Computed values

| Formula | Space group | System | Method | Remark | EA [eV] |
|---|---|---|---|---|---|
| orthorhombic ordered Mg₀.₇₅Cd₀.₂₅O(100) surface | Pmn2₁ | O termination above 2 Mg, from the bulk band edges | DFT-r2SCAN | - | 3.45 |
| tetragonal ordered Ba₀.₂₅Sr₀.₇₅S(111) surface | P4/mmm | BaS termination above SrS, from the bulk band edges | DFT-HSE06 | - | 1.73 |
| orthorhombic Au1 Ba1 F1 Se1(111) surface | Cmme | a half-occupied layer of Au termination above Se, from the bulk band edges | DFT-HSE06 | - | 3.08 |
| orthorhombic ordered InSe₀.₇₅S₀.₂₅(010) surface | Pmn2₁ | 2 In termination above 2 Se, from the bulk band edges | DFT-HSE06 | - | 3.93 |
| MnSb2O6 | P-31m | (10-12) surface, ending in O over Sb, from the bulk band edges | r²SCAN+U | - | 5.21 |
| MgBeSi2P4 | I-4 | (110) surface, ending in MgSiP2 over P, from the bulk band edges | DFT-HSE06 | - | 3.62 |
| trigonal Nb4 O15 Sr5(011̄1) surface | P3̄c1 | SrO₂ (out of SrO₃) termination above SrO, O (out of SrO₃) and O, from the bulk band edges | DFT-r2SCAN | - | 1.92 |
| vacancy-ordered double perovskite Cs₂TeCl₆(111) surface | - | CsCl₃ termination above Te, from the bulk band edges | DFT-HSE06 | - | 3.17 |
| half-Heusler TaRuSb(111) surface | - | Ta termination above Ru, from the bulk band edges | DFT-r2SCAN | - | 3.28 |
| monoclinic Dy₂O₃(010) surface | C2/m | Dy₂O₃ termination above Dy₂O₃, from the bulk band edges | DFT-r2SCAN | 4f levels left out | 0.44 |
| rhombohedral ordered Ga₀.₅Al₀.₅Sb(011̄8) surface | R3m | GaAlSb₂ termination above GaAlSb₂, from the bulk band edges | r²SCAN+rVV10 | - | 4.14 |
| MgHfN2 | I41/amd | (101) surface, ending in MgN over HfN, from the bulk band edges | DFT-HSE06 | - | 2.84 |